First-principles data

Compound, Symmetry, System, Theory, Volume [Å^3/atom]
InGa3Al2P2As4, No. 1, P1 order with 50% unlike pairs, GFN1-xTB (tight binding), 23.0
Cs2SrGeI6, P4/mmm, at 1.5 GPa, PBE, 45.3
TaMoN2, P-3m1, -, LAK, 10.7
InGa2As2P, No. 156, -, PBEsol, 23.6